Computed values

Rh<sub>4</sub>Ag<sub>5</sub> (I4/mmm, tetragonal); PBEsol (remark: doubtful: two programs disagree under PBEsol); extinction coefficient k at 589 nm: 4.534; n at 193 nm: 0.921